* IrSi in Pnma, Zr migration by the vacancy mechanism, on Ir's site, paired with a vacancy of Ir, axes b < a < c: RPBE on r²SCAN geometries (remark: not checked against measurements; may not be converged with the cell's size) vacancy–solute binding energy, positive for attraction 0.34 eV